Computed values

crystal	space group	case	experiment	theory	theoretical bandgap [eV]
zinc metasilicate ilmenite	-	+1% equibiaxial strain in (10-10)	-	HSE06	5.68
UPt	Cmcm	+3.6% biaxial strain in the (001) plane	unstrained UPt (phase not stated): band gap 0 eV (a metal, no gap)	WC	0.00
Ge	Pm-3n	-	-	HSE06	0.00
SrPdZnAsSb	P4/nmm	-	-	MS-B86bl	0.00